Computed values

tetragonal CoRh in P4/mmm | DFT-PBE | cell length a: 2.659 Å | cell length c: 10.71 Å | volumetric mass density: 10.64 g/cc | mean nearest-neighbor separation: 2.548 Å | shortest bond length from Rh to its first coordination sphere: 2.614 Å | largest Rh–ligand distance in the first coordination shell: 2.705 Å